compound, space group, system, method, remark, result, measured
orthorhombic Co₂CaB₂, Fddd, -, DFT (r2SCAN), -, volumetric mass density 5.01 g/cm^3; formation energy with respect to competing phases 32 meV/atom; E_coh 5.08 eV per atom; density of states at the Fermi energy 0.20 per eV per atom, -
tetragonal Al₂MgSiN₄, I-42m, -, DFT (r2SCAN), -, E_f -1.46 eV per atom, -
monoclinic InPd, C2/m, -, DFT (r2SCAN), -, volumetric mass density 9.84 g/cm^3; formation energy with respect to competing phases 3 meV/atom; E_coh 3.82 eV per atom; density of states at the Fermi energy 0.34 per eV per atom, -
orthorhombic ordered K₀.₅Li₀.₅SnOF₃, Pnma, -, hybrid DFT (HSE06), -, volume 14.9 A^3/atom, -
tetragonal Nb₂TiO₆, P4₂/mnm, -, r2SCAN+U, -, volume 11.3 A^3/atom, -
monoclinic ordered Ga₁.₅Al₀.₅TaSbO₈, P2, -, DFT (r2SCAN), -, magnetic moment 0.00 μB per atom, -
Nb4W2AgBi, Cmcm, (010) surface, DFT (r2SCAN), "on (010), O next to Ag and Bi, H to Ag and Nb", H₂O dissociated-state energy with the fragments next to each other (r2SCAN meta-GGA) 1.20 eV, -
Ca2CuAlAs2Se, P2/m, -, DFT (r2SCAN), -, E_f -1.22 eV per atom, -
triclinic MgCu₂Ba₃Li₂Ge₂SiS₁₂, P1, -, DFT (r2SCAN), -, bulk modulus K 44 GPa, -
triclinic B₂O₃ (boron oxide), P1, -, DFT (r2SCAN), -, shear modulus 10 GPa; Young's modulus (Y) 26 GPa, "B2O3 (amorphous): Young's modulus = 17 GPa; B2O3 (amorphous, glass): shear modulus = 6.55 GPa (298 K)"
orthorhombic GaPtPd, Pnma, -, DFT (r2SCAN), -, volumetric mass density 13.89 g/cm^3; formation energy with respect to competing phases -19 meV/atom; E_coh 4.85 eV per atom; density of states at the Fermi energy 0.41 per eV per atom, -
monoclinic Co₁₁Nb₁₃Ge₁₂, Pm, -, DFT (r2SCAN), the magnetic order is undecided, largest atom-resolved magnetic moment 0.83 μ_B; μ_0M 0.00 T; absolute DOS spin polarization at E_F 0.00 %, -